Computed values

With r2SCAN+rVV10, we obtain for Mg4Te3S in Pmm2 an energy of formation of -1.15 eV/atom.

With r²SCAN, we obtain for VZrPbLiO6 in R3 an energy of formation of -2.52 eV/atom.

Calculations on BiSe2 in C2/m with r2SCAN+rVV10 yield an energy of formation of -0.35 eV/atom.

Calculations on CsMgF3 in R-3m with HSE yield an energy of formation of -3.34 eV/atom.

Calculations on (NO)(B2F7) in P1 with r2SCAN+rVV10 yield an energy of formation of -2.40 eV/atom.

With r2SCAN+U, we obtain for Cu12Rb14O13 in Pm-3m an energy of formation of -1.09 eV/atom.

With r2SCANh, we obtain for W2YLaN6 in Pc an energy of formation of -1.17 eV/atom.

With r²SCAN, we obtain for Zn2Cu3Mg in P4/mmm an energy of formation of -0.10 eV/atom.

Calculations on CdI in R3m with r2SCAN+rVV10 yield an energy of formation of -0.48 eV/atom.

With r²SCAN, we obtain for KMgH3 in Cmcm an energy of formation of -0.27 eV/atom.

With r²SCAN, we obtain for NbZr6N8 in P63/mmc an energy of formation of -1.75 eV/atom.

Calculations on Be2TeSe in Pna21 with r2SCAN+rVV10 yield an energy of formation of -0.67 eV/atom.

Calculations on SnPrNaSeS2 in P3m1 with r2SCAN+rVV10 yield an energy of formation of -1.49 eV/atom.

Calculations on PdBa2 in P42/mnm with r²SCAN yield an energy of formation of -0.45 eV/atom.

With r²SCAN, we obtain for Bi2SnSb2 in P-3m1 an energy of formation of 0.04 eV/atom.

Calculations on CrAl3Ca4SiBO14 in P1 with r2SCAN+U yield an energy of formation of -3.18 eV/atom.

Calculations on TaHfCa2O6 in P21/c with r²SCAN yield an energy of formation of -3.34 eV/atom.

With r²SCAN, we obtain for Sr7Pb2Be6Ti8O31 in P2 an energy of formation of -3.14 eV/atom.

With r²SCAN, we obtain for CoWB in Pnma an energy of formation of -0.37 eV/atom.

Calculations on CdNaBSe3 in Cc with r2SCAN+rVV10 yield an energy of formation of -0.65 eV/atom.

Calculations on TiYO3 in P1 with r2SCAN+U yield an energy of formation of -3.50 eV/atom.

Calculations on GeSiAs in R-3m with r2SCAN+D4 yield an energy of formation of -0.02 eV/atom.

With r²SCAN, we obtain for ThPt15In2Sn2 in P4/mmm an energy of formation of -0.56 eV/atom.

With r2SCANh, we obtain for AlHgSbTe in Pmm2 an energy of formation of -0.24 eV/atom.